crystal & space group & case & method & remark & substitution energy [eV] \\
\hline
Li2NbBiO6 & R3 & Ti substituting for Nb, 1 in 4 & DFT (PBE) & - & 1.6 \\
α-germanium telluride & No. 160 & point defect In$_{Ge}$, -1.5% biaxial strain in the (0001) plane, 1/16 doping & DFT (PBEsol) & doubtful & -0.1 \\
PAsO4 & Pnma & Ge substituting for P, 1 in 8 & DFT-LDA & doubtful: it includes the strain energy of another functional's geometry & 4.9 \\
AlGa$_{2}$Li$_{2}$Ge & No. 1 & point defect Pb$_{Ga}$ (site 3 of 4), 1 of 8 replaced & DFT (PBE) & doubtful: it includes the strain energy of another functional's geometry & 0.6 \\
AlInSb$_{2}$ & No. 160 & point defect Cd$_{In}$, 1 of 7 replaced & RPBE+D3 & doubtful: it includes the strain energy of another functional's geometry & 0.6 \\
1T-HfS2 & P-3m1 & P substituting for S, under +1.6% of biaxial strain in the (0001) plane, 1 in 18 & PBE+D3(BJ) & - & 2.7 \\
CaZrTa2O8 & C2 & Nb substituting for Ta (site 2 of 2), 1 in 4 & DFT (PBEsol) & - & 0.4 \\
Al2PAs & P-4m2 & Zn substituting for Al (next to 4 P), 1 in 16 & r2SCAN meta-GGA & - & 1.7 \\
pyrite copper disulfide & - & point defect Ni$_{Cu}$, 1 of 8 replaced & PET-OMat-S (machine-learned potential) & - & -0.6 \\
Ga$_{5}$BP$_{6}$ & No. 156 & point defect C$_{P}$ (site 3 of 6), 1 of 18 replaced & MS2 & doubtful: it includes the strain energy of another functional's geometry & 2.5 \\
ScRh3B & R-3m & Al substituting for B, 1 in 7 & PET-OMAD-S (machine-learned potential) & - & 3.0 \\
2H-silicon carbide & No. 186 & point defect Ga$_{Si}$, -0.75% biaxial strain in the (0001) plane, 1/18 doping & rSCAN & doubtful: it includes the strain energy of another functional's geometry & 2.7 \\
IrCo3GeSi3 & R3 & Ru substituting for Ir, 1 in 4 & SevenNet-l3i5 (machine-learned potential) & - & 0.1 \\
In3GaO6 & R3 & Ti substituting for Ga, 1 in 4 & DFT-LDA & doubtful: it includes the strain energy of another functional's geometry & -3.1 \\
Li4Cl3Br & Cmmm & Se substituting for Br, 1 in 4 & DFT-LDA & - & 3.4 \\
WSiC$_{2}$ & No. 186 & point defect Cr$_{W}$, 1 of 8 replaced & SevenNet-0 (machine-learned potential) & - & -0.5 \\
SnHfS$_{2}$Se$_{2}$ & No. 156 & point defect F$_{S}$ (next to 3 Hf), 1 of 8 replaced & SevenNet-0+D3(BJ) (machine-learned potential) & - & -1.7 \\
Cu$_{2}$CaSrSb$_{2}$ & No. 164 & point defect Pb$_{Cu}$, 1 of 8 replaced & DFT (PBEsol) & doubtful: it includes the strain energy of another functional's geometry & 1.7 \\
Al$_{6}$Ag$_{3}$Co & No. 156 & point defect Ge$_{Al}$ (next to 1 Co), 1 of 18 replaced & PET-OMat-S (machine-learned potential) & - & 0.7 \\
Ti2CN & P4/mmm & Nb substituting for Ti (next to 2 C and 4 N), 1 in 16 & r2SCAN meta-GGA & - & 1.3 \\
layered TiLiO$_{2}$ & - & point defect Zn$_{Li}$, 1 of 7 replaced & PET-OMat-S (machine-learned potential) & - & 3.3 \\
WVN$_{2}$ & No. 25 & point defect Mo$_{W}$, 1 of 8 replaced & PET-OMat-S (machine-learned potential) & - & -0.3 \\
MoS2 & - & Fe substituting for Mo in a sheet, 1 in 12 & PET-OMat-S (machine-learned potential) & - & 2.5 \\
W$_{4}$S$_{5}$Se$_{3}$ & No. 156 & point defect N$_{S}$ (site 4 of 5), 1 of 15 replaced & DFT-LDA & doubtful: it includes the strain energy of another functional's geometry & 1.2 \\